Calculated properties

BaPbFeBiO6 in F-43m / MACE-MPA-0 (machine-learned potential) / volume 14.4 Å³/atom